First-principles data

PBEsol on rescaled r²SCAN geometries gives cubic Rh (Fm-3m) (remark: not checked against measurements) a bulk ballistic conductance per unit area along [110] at room temperature of 2.33 ×10¹⁵ S/m².

PBEsol on rescaled r²SCAN geometries predicts that cubic ZrN (Fm-3m) (remark: not checked against measurements) has a bulk ballistic conductance per unit area along [1-21] at room temperature of 1.15 ×10¹⁵ S/m².

RPBE on rescaled r²SCAN geometries gives tetragonal CuAl2 (I4/mcm) (remark: not checked against measurements) a bulk ballistic conductance per unit area along [010] at room temperature of 0.943 ×10¹⁵ S/m².

PBEsol + non-self-consistent spin-orbit coupling on rescaled r²SCAN geometries predicts that MoSi2 (I4/mmm) (remark: not checked against measurements) has a bulk ballistic conductance per unit area along [1-10] at room temperature of 0.121 ×10¹⁵ S/m².

r²SCAN on rescaled PBEsol geometries gives cubic Pt (Fm-3m) (remark: not checked against measurements) a bulk ballistic conductance per unit area along [1-10] at room temperature of 2.03 ×10¹⁵ S/m².

r²SCAN predicts that cubic Mo (Im-3m) (remark: not checked against measurements) has a bulk ballistic conductance per unit area along [001] at room temperature of 1.23 ×10¹⁵ S/m².

PBEsol + non-self-consistent spin-orbit coupling on rescaled r²SCAN geometries gives hexagonal Os (P6_3/mmc) (remark: not checked against measurements) a bulk ballistic conductance per unit area along [11-20] at room temperature of 1.13 ×10¹⁵ S/m².

PBEsol + non-self-consistent spin-orbit coupling on rescaled r²SCAN geometries predicts that Au (Fm-3m) (remark: not checked against measurements) has a bulk ballistic conductance per unit area along [10-1] at room temperature of 0.917 ×10¹⁵ S/m².

PBEsol + non-self-consistent spin-orbit coupling on rescaled r²SCAN geometries predicts that Mo3Al (Pm-3n) (remark: not checked against measurements) has a bulk ballistic conductance per unit area along [001] at room temperature of 0.554 ×10¹⁵ S/m².

RPBE on rescaled r²SCAN geometries predicts that cubic RhSi (P2_13) (remark: not checked against measurements) has a bulk ballistic conductance per unit area along [100] at room temperature of 0.102 ×10¹⁵ S/m².

r²SCAN predicts that cubic RhAl (Pm-3m) (remark: not checked against measurements) has a bulk ballistic conductance per unit area along [1-21] at room temperature of 0.426 ×10¹⁵ S/m².

r²SCAN predicts that PtAl (P213) (remark: not checked against measurements) has a bulk ballistic conductance per unit area along [100] at room temperature of 0.202 ×10¹⁵ S/m².

PBEsol + non-self-consistent spin-orbit coupling on rescaled r²SCAN geometries gives hexagonal WC (P-6m2) (remark: not checked against measurements) a bulk ballistic conductance per unit area along [11-20] at room temperature of 0.298 ×10¹⁵ S/m².

PBEsol on rescaled r²SCAN geometries gives NiAl (Pm-3m) (remark: not checked against measurements) a bulk ballistic conductance per unit area along [1-21] at room temperature of 1.05 ×10¹⁵ S/m².

PBEsol + non-self-consistent spin-orbit coupling on rescaled r²SCAN geometries predicts that tetragonal Mo2N (I4_1/amd) (remark: not checked against measurements) has a bulk ballistic conductance per unit area along [1-1-1] at room temperature of 0.908 ×10¹⁵ S/m².

RPBE on rescaled r²SCAN geometries gives cubic RuSi (Pm-3m) (remark: not checked against measurements) a bulk ballistic conductance per unit area along [1-10] at room temperature of 0.441 ×10¹⁵ S/m².

RPBE on rescaled r²SCAN geometries predicts that cubic IrAl (Pm-3m) (remark: not checked against measurements) has a bulk ballistic conductance per unit area along [111] at room temperature of 0.325 ×10¹⁵ S/m².

r²SCAN on rescaled PBEsol geometries predicts that CoAl (Pm-3m) (remark: not checked against measurements) has a bulk ballistic conductance per unit area along [1-21] at room temperature of 0.387 ×10¹⁵ S/m².

PBEsol on rescaled r²SCAN geometries predicts that cubic Ta (Im-3m) (remark: not checked against measurements) has a bulk ballistic conductance per unit area along [1-21] at room temperature of 1.81 ×10¹⁵ S/m².

r²SCAN predicts that cubic Ir (Fm-3m) (remark: not checked against measurements) has a bulk ballistic conductance per unit area along [110] at room temperature of 2.01 ×10¹⁵ S/m².

RPBE on rescaled r²SCAN geometries predicts that cubic RuAl (Pm-3m) (remark: not checked against measurements) has a bulk ballistic conductance per unit area along [010] at room temperature of 1.24 ×10¹⁵ S/m².

RPBE on rescaled r²SCAN geometries gives cubic CoSi (P2_13) (remark: not checked against measurements) a bulk ballistic conductance per unit area along [110] at room temperature of 0.0755 ×10¹⁵ S/m².

PBEsol + non-self-consistent spin-orbit coupling on rescaled r²SCAN geometries predicts that cubic Nb (Im-3m) (remark: not checked against measurements) has a bulk ballistic conductance per unit area along [10-1] at room temperature of 1.91 ×10¹⁵ S/m².

PBEsol on rescaled r²SCAN geometries gives Cu (Fm-3m) (remark: not checked against measurements) a bulk ballistic conductance per unit area along [011] at room temperature of 1.18 ×10¹⁵ S/m².

PBEsol on rescaled r²SCAN geometries predicts that CoSi2 (Fm-3m) (remark: not checked against measurements) has a bulk ballistic conductance per unit area along [011] at room temperature of 0.804 ×10¹⁵ S/m².

RPBE on rescaled r²SCAN geometries predicts that tetragonal Al3Ti (I4/mmm) (D022 structure) (remark: not checked against measurements) has a bulk ballistic conductance per unit area along [010] at room temperature of 0.537 ×10¹⁵ S/m².

RPBE on rescaled r²SCAN geometries predicts that hexagonal MoP (P-6m2) (remark: not checked against measurements) has a bulk ballistic conductance per unit area along [10-10] at room temperature of 0.597 ×10¹⁵ S/m².

RPBE on rescaled r²SCAN geometries predicts that TiN (Fm-3m) (remark: not checked against measurements) has a bulk ballistic conductance per unit area along [10-1] at room temperature of 1.23 ×10¹⁵ S/m².

r²SCAN gives cubic Ag (Fm-3m) (remark: not checked against measurements) a bulk ballistic conductance per unit area along [10-1] at room temperature of 0.907 ×10¹⁵ S/m².

r²SCAN on rescaled PBEsol geometries predicts that cubic Co (Fm-3m) (remark: not checked against measurements) has a bulk ballistic conductance per unit area along [100] at room temperature of 1.26 ×10¹⁵ S/m².

r²SCAN predicts that cubic Al3Sc (Pm-3m) (remark: not checked against measurements) has a bulk ballistic conductance per unit area along [110] at room temperature of 0.571 ×10¹⁵ S/m².

r²SCAN gives hexagonal VSi2 (P6_222) (remark: not checked against measurements) a bulk ballistic conductance per unit area along [1-210] at room temperature of 0.408 ×10¹⁵ S/m².